DFT results

1. half-Heusler ZrCoBi: DFT (PBEsol) average volume per atom 19 Å³ per atom
2. PtGeO2 (space group R-3m): DFT (PBEsol) average volume per atom 12 Å³ per atom
3. monoclinic CdZn$_5$S$_3$Se$_3$ (space group Cm), biaxial ε$_∥$ = -1.5%, (100) plane: DFT-LDA average volume per atom 21 Å³ per atom
4. tetragonal Sr$_3$HfZr$_2$O$_9$ (space group P4/mmm), +2% [001] uniaxial strain: DFT (PBEsol) average volume per atom 14 Å³ per atom